Computed values

| Formula | Symmetry | Method | Remark | Highest zone-center phonon frequency [cm-1] |
|---|---|---|---|---|
| tetragonal NaAuZn<sub>2</sub>Sn | I4mm | r²SCAN | without LO-TO splitting | 173 |